{"formula": "a-InGaZnO (In:Ga:Zn = 1:1:2)", "case": "H atom (neighbours Zn at 1.71 Å (which has 3 O), Ga at 1.74 Å (4 O); nearest O at 2.51 and 2.58 Å) at interstitial H (charge -1; as H on metal; nearest metals Zn at 1.7 Å, Ga at 1.7 Å, Zn at 2.6 Å, Ga at 3.2 Å and In at 3.3 Å)", "xc": "HSE06 on r2SCAN geometries", "remark": "such values missed their lab check, which had only other elements; a learned potential made the glass; usually not the lowest form at this charge; includes a lasting rearrangement of the glass", "quadrupole coupling C_Q of ²H [MHz]": 0.048, "field-gradient asymmetry η": 0.77}